Simulation summary

r2SCAN with semicore states gives a Ga atom (bonded to 4 O at 1.81 to 1.89 Å) (the higher in coupling of 2 such) in amorphous Ga-Zn-O with Ga:Zn = 1:2 (defect-free, melt-quenched sample 1) (remark: such values missed their lab check; a learned potential made the glass) a quadrupole coupling C_Q of ⁷¹Ga of 12.5 MHz. RPBE ΔSCF on r2SCAN+rVV10 geometries predicts that an O atom (in C3NiO3; bonded to C; O-C 1.17 Å; one of 2 alike) of the adsorbed product of the step Ni(CO)4 → Ni(CO)3* + CO* on pristine Ru(0001) (0.99 nm⁻² coverage) (remark: not checked against measurements; the product may have lower forms) has a core-level O 1s binding-energy shift (relative to O bonded to C in gaseous Ni(CO)4, after adding the adsorbate-free surface's work function) of -3.96 eV. rev-vdW-DF2//r2SCAN+rVV10 gives the reaction SiHCl(g) → SiHCl* (addition to dangling bonds; the Si atom bridges the two sites) at an atom of a step's edge and a top atom bonded to it (bare C and bare Si) on otherwise hydrogen-terminated 4H-SiC(0001) surface with steps one bilayer high (in-plane supercell area 2.62 nm²) (remark: not checked against measurements) a reaction energy (from the separated reactants to the product) of -2.80 eV. HISS predicts that N_O in amorphous In-Zn oxide (In:Zn = 1:5) (averaged over sites) (remark: a learned potential made the glass; not checked against measurements, and a related check on crystals missed; a single hole may be bound too weakly) has an effective correlation energy U of -0.20 eV. CCSD(T)//ωB97X-D3(BJ) gives the gas-phase dissociative electron attachment e⁻ + Nb(OMe) → Nb + OCH3⁻ (remark: not checked against measurements) a thermochemical threshold energy at 0 K of 2.78 eV. HSE06 on r2SCAN+rVV10 geometries gives layered hexagonal Al0.67Sc0.33N doped with 25 cat% Ga, held flat (zero pressure, one Al20Sc16Ga12N48 SQS) (remark: not checked against measurements) a highest filled level relative to the wurtzite phase's (aligned at the anions) of 1.17 eV and a lowest empty level relative to the wurtzite phase's (aligned at the anions) of -0.42 eV. transition-state theory on HSE06-D3(BJ)//r2SCAN+rVV10 gives the reaction Sn (adatom) + Sb (top layer) → Sn (top layer) + Sb (adatom) (an adatom's exchange into the top layer) on clean Si(001)-(2×1) with a top layer of Sb (in-plane supercell area 2.36 nm²) (remark: not checked against measurements; a spin crossing wasn't calculated; the path was followed in a higher electronic state) a log10 of the rate constant of crossing the barrier in s⁻¹ (400 °C) of 3.5, a log10 of the rate constant of crossing the barrier in s⁻¹ (600 °C) of 5.5, a log10 of the rate constant of crossing the barrier in s⁻¹ (800 °C) of 6.8 and a log10 of the rate constant of crossing the barrier in s⁻¹ (1000 °C) of 7.7. r2SCAN-D4/SMD//B3LYP-D4 predicts that Si–O bond cleavage in Si(OH)2F-OSiH3 (a cluster model of SiO2) by H2F3⁻ in aqueous solution (microsolvated by 3 extra waters, 1 mol/L etchant, associative route) (remark: this method missed its lab check) has a Gibbs energy of the reactant complex relative to the separated reactants (25 °C) of -5.2 kJ/mol, a Gibbs energy of the first transition state relative to the separated reactants (Si-F forms, 25 °C) of 22.6 kJ/mol, a Gibbs energy of the intermediate relative to the separated reactants (adduct, 25 °C) of -2.3 kJ/mol, a Gibbs energy of the second transition state relative to the separated reactants (Si-O breaks and 2 H transfers, 25 °C) of 23.6 kJ/mol and a Gibbs energy of the product complex relative to the separated reactants (25 °C) of -2.4 kJ/mol. DFT (r2SCAN) gives F-doped Σ3 (112)[1-10] symmetric tilt grain boundary of fcc Rh (one solute per 0.71 nm² of boundary area) (remark: not checked against measurements) a free-surface segregation energy from a substitutional site in bulk Rh (negative if bound) (solute left where the cleavage finds it) of -2.69 eV. r2SCAN ΔSCF predicts that a Zn atom (neighbours O at 1.87, 1.89 and 1.94 Å; nearest metal Ga at 2.94 Å; 2.23 Å from the defect) at interstitial H (charge +1; as a hydroxyl; nearest metals Zn at 2.2 Å, Zn at 2.5 Å, In at 2.6 Å, In at 2.8 Å and In at 2.8 Å) in amorphous phase of In-Ga-Zn-O with 1:1:2 cation stoichiometry (remark: not checked against measurements; a learned potential made the glass; without the cell's charged background, about 0.2 eV higher per unit of positive charge) has a core-level Zn 2p binding-energy shift (relative to its element's mean in the defect-free film) of 0.50 eV. PBEsol + Boltzmann transport gives CuAuSn (#139) (remark: the same calculation in r2SCAN missed its lab check) an electron mean free path at 295 K, as ρλ over the phonon-limited resistivity (along a) of 10.6 nm, an electron mean free path at 295 K, as ρλ over the phonon-limited resistivity (along c) of 10.8 nm, a current-weighted electron mean free path at 295 K (along a) of 11.4 nm and a current-weighted electron mean free path at 295 K (along c) of 11.3 nm. RPBE on rescaled PBEsol geometries predicts that cleavage fracture on a (0001) plane decorated with Si_Co substitutional defects in Co (#194) (4.78 Si atoms/nm² (1 per 4 primitive surface cells), charge-neutral supercell, cleaved between atomic layers 1.98 Å apart) (remark: not checked against measurements) has a change in the rigid work of separation per Si atom (from the pure crystal's) of -0.56 eV, a peak traction (in rigid separation, estimated at PBEsol's peak opening) of 27.3 GPa and a relative change in the peak traction (from the pure crystal's, estimated at PBEsol's peak opening) of -5.7 %. harmonic transition-state theory on r2SCAN+rVV10//rev-vdW-DF2 predicts that *AlH(CH3)2Cl → *Al(CH3)2Cl + *H on theta-CuAl2(001) (Al-terminated) (remark: the same calculation in rev-vdW-DF2 missed its lab check on barriers) has a log10 of the backward rate constant in s⁻¹ (300 °C, per site at unit coverages) of 11.8. ωB97X-D3(BJ) gives the gas-phase abstraction Ni(EtCp)2 + H → Ni(cyclo[C(CH2CH2)CHCHCHCH])(EtCp) + H2 a C-H distance (reacting bond in the first reactant) of 1.10 Å, a C-H Mayer bond order (reacting bond in the first reactant) of 0.97, a Hirshfeld charge on the Ni in the first reactant of 0.22 e and a Hirshfeld charge on the C at the reaction site in the first reactant of -0.12 e. r2SCAN on r2SCAN+rVV10 geometries gives a C atom (in C4H10Al; bonded to 2 H, C and Al; one of 2 alike) of reacted AlEt3 (split into C4H10Al (on O) and C2H5 (on Mo)) on Mo(110) with one threefold-site O atom per two top-layer Mo atoms (2×1 periodicity) (0.89 nm⁻² coverage) (remark: other products may be lower) a Bader charge of C (ground state) of -0.62 e, a Bader charge of C (with the core hole, counting its charge) of -1.31 e and an adsorbate's gain of Bader electrons with the core hole (which overstates the charge transfer) of 0.30. DFT (r2SCAN) gives antipolar orthorhombic Pbca Hf0.5Zr0.5O2 with a germanium cation fraction of 6.25% (ε_xx = ε_yy = 0% referred to the polar phase's (111) plane, this phase's own lowest-energy orientation, one SQS realization, Hf15Zr15Ge2O64) (remark: not checked against measurements) a shortest edge of the pseudocubic cell of 5.021 Å, a middle edge of the pseudocubic cell of 5.076 Å and a longest edge of the pseudocubic cell of 5.253 Å.